formula & space group & system & functional & remark & isotropic component of the aluminum-27 hyperfine interaction [MHz] & ²⁷Al anisotropic hyperfine constant b (A∥ = a + 2b) [MHz] \\
\hline
alpha-Al$_{2}$O$_{3}$ & R$\bar{3}$c & oxygen self-interstitial, charge +1, spin 1/2, about C1 symmetry, nucleus: Al with 6 O at 1.75 to 1.94 Å, 1.76 Å from the atom with the most spin & r2SCAN on HSE06 geometries & the isotropic part lacks core polarization & -20.8 & 1.08 \\
wurtzite AlN & P6$_{3}$mc & complex formed by hydrogen at an interstitial site and a nitrogen self-interstitial, charge +1, spin 1/2, about C1 symmetry, nucleus: Al with 4 N at 1.84 to 1.93 Å, 2.73 Å from the atom with the most spin & DD-PBE0 on HSE06 geometries & the isotropic part lacks core polarization & 34.8 & 5.85 \\